Calculated properties

[r2SCAN-L] WCr4 in I4/m, neutral H interstitial, 25-atom cell, W-rich (remark: doubtful: it includes the strain energy of another functional's geometry): E_f = 0.43 eV
[r²SCAN] Pt2Au, (0001) thin film, ~14 Å thick ({111} of the parent cubic lattice): average DOS within approximately ±0.2 eV of the Fermi level = 0.953 states/eV per atom
[GGA-PBEsol] TiNbMn4 in P-3m1: θ_D^el = 424.2 K
[HSE] ordered Mg0.5Zn0.5Te (110) in I-42d, tetragonal, 15.5 Å thick film: electron affinity (EA) = 3.13 eV
[MACE-MPA-0 (machine-learned potential)] AlInCu in Ima2, orthorhombic: B_0 = 74 GPa
[HSE] LaYCu2Si2 in P-3m1, (11-20) surface, 4.1 Å film (remark: doubtful: the cells may differ in a second way, such as a distortion that only some of them made, so their differences needn't come from the stated change): work function φ = 2.85 eV
[r²SCAN] ordered Ge1.5Si15.5Ga in Fmm2, orthorhombic, two solute atoms far from each other: calculated maximum gap around the Fermi energy = 0.240 eV, calculated E_LUMO − E_HOMO = 0.000 eV
[TM] Sr2OI2 in Ibam, orthorhombic, Te_I center, 1 of 12 replaced: total spin moment per cell = 1 Bohr magnetons, largest atomic spin magnetic moment = 0.368 Bohr magnetons
[r²SCAN] InB4Sb5 (100) in Imm2, orthorhombic, 7.5 Å thick film: nearest-neighbor distance averaged over all atoms = 2.312 Å, vertical distance between the film's topmost and bottommost nuclei = 6.575 Å, min. internuclear distance = 2.232 Å
[HSE12s] FePd2Au (110) in P4/mmm, tetragonal, 5.9 Å thick film: calculated energy gap = 0.00 eV
[r2SCAN+rVV10] YCuAl in P-62m, neutral Cu vacancy (next to 6 Al and 3 Y), 27-atom cell, from the pure elements: E_f = 1.55 eV
[rMS-RPBEl] ordered In0.5Ga0.5P0.5As0.5 in Pmm2, orthorhombic: calculated maximum gap around the Fermi energy = 0.581 eV, calculated E_LUMO − E_HOMO = 0.581 eV
[HSE06+D3(BJ)] V2Pt3Se5Te5 in P1, triclinic, neutral Va_Pt center (site 1 of 3), supercell size: 30 atoms: average DOS within approximately ±0.4 eV of the Fermi level = 0.222 states/eV per atom, spin polarisation of the electronic states near the Fermi level = 16.30 %, total spin moment per cell = 3.519 Bohr magnetons, largest atomic spin magnetic moment = 1.381 Bohr magnetons
[PET-MAD-S 1.6 (machine-learned potential)] ordered Hg0.5Zn0.5Se in Pmn21, orthorhombic: Voigt–Reuss–Hill shear modulus = 20.35 GPa, Young's modulus E in the Hill approximation = 54.05 GPa, polycrystalline Poisson's ratio ν (Hill average) = 0.328, aggregate compressional wave velocity V_P = 3.425 km s⁻¹, aggregate shear-wave velocity V_S = 1.732 km s⁻¹, θ_D^el = 195.3 K
[GGA-PBEsol] Mn2Ag13Bi6O18 in R3m, rhombohedral, close dopant pair: a-axis lattice constant = 10.15 Å, cell parameter along the c axis = 20.28 Å, minimum Mn–Mn separation = 2.656 Å
[GGA-PBEsol] Hf5NbIn2 in C2/m, monoclinic, Zn_In center, 1 of 8 replaced (remark: doubtful: it relaxed to a cell whose proportions differ from the given one's by over 8%): average DOS within approximately ±0.4 eV of the Fermi level = 0.938 states/eV per atom
[DFT-LDA] Hg2Zn3S3Se2 in R3m, Br substituting for Se (site 1 of 2), 1 in 8 (remark: doubtful: it includes the strain energy of another functional's geometry): ΔE_sub = 0.08 eV
[DFT-LDA] Ca2LaYIr2Zn2 in C2, monoclinic (remark: doubtful: it includes the strain energy of another functional's geometry): E_f = -0.47 eV per atom
[HSEsol] Ti3Ru3Ni2Al2 (010) in Amm2, orthorhombic, 6.2 Å thick film: work function φ = 4.60 eV
[mBEEF] MgMnAu2 (110) in P4/mmm, tetragonal, 6.8 Å thick film: work function φ = 4.36 eV
[r²SCAN] Nb6Ta5Ti in Immm, orthorhombic: cell volume per atom = 18.0 Å3/atom
[GGA-PBEsol] K2Pd3Te4 in Fmmm, orthorhombic, Se_Te center, 1 of 16 replaced: calculated E_LUMO − E_HOMO = 0.119 eV
[r2SCAN+rVV10] Rb2LiCoCl6 in P-3m1, trigonal (remark: doubtful): conduction-band effective mass = 1.98 m₀
[GGA-PBEsol] NbWMo6 in P4/mmm, tetragonal, neutral Nb_W center, relative to the pure elements, supercell of 32 atoms: E_f = -0.36 eV